Q: What does LDA give for tetragonal SiSn (I-4m2)?
A: The lattice constant a is 5.264 Å, the length of lattice vector c is 2.970 Å, the ρ_calc is 5.924 g/cm³ and the average nearest-neighbor distance ⟨dNN⟩ is 2.735 Å.

Q: What does PBE+D3(BJ) give for monoclinic LiCsH₄SO₅ (Cm)?
A: The calculated energy band gap is 4.46 eV.